Q: What does HSE06+D3 give for C3I3N3 in R-3c (at 3 GPa)?
A: The unit-cell parameter a is 7.625 Å, the c is 20.57 Å, the ρ_calc is 4.412 g/cm3, the average distance from each atom to its closest neighbor is 1.573 Å, the minimum first-shell distance around C is 1.326 Å and the distance from carbon to the furthest atom in its first coordination sphere is 1.326 Å.

Task: estimate the B3PW91 result for orthorhombic CH4N2O in Pnma.
Answer: calculated E_gap 7.31 eV

Q: What does PET-OMAD-S (machine-learned potential) give for Nb2Pt3 in I4/mmm?
A: The lowest optical-branch frequency at the BZ center (negative for an imaginary mode) is 69.69 cm⁻¹.

Q: What does PET-OMat-S (machine-learned potential) give for orthorhombic Pb2STe in Fddd (I41/amd-ordered)?
A: The V/N is 31.5 Å^3/atom.